Computed values

crystal, theory, remark, result
"Si(100) (Fd-3m) covered by NaCl(100) (Fm-3m), coincidence cell 2", r²SCAN+rVV10, -, work of separation 0.301 J/m²; shortest distance across 2.28 Å; interface dipole -1.33 eV
LaNbO4(010) (C2/c) covered by MnPt(110) (P4/mmm), r²SCAN+rVV10, -, shortest distance across 2.01 Å; interface dipole 0.992 eV
ZrSi(010) (Cmcm) on top of CaCd2P2(0001) (P-3m1), r²SCAN+rVV10 with HSE06 band edges, this method failed a lab check: a barrier's change between two metals on one substrate, electron barrier 0.997 eV; hole barrier 0.622 eV
film of ThOSe(001) (P4/nmm) on BaTiO3(100) (P4mm), r²SCAN+rVV10 with HSE06 band edges, -, valence offset (film less substrate) 0.267 eV; conduction offset (film less substrate) -1.71 eV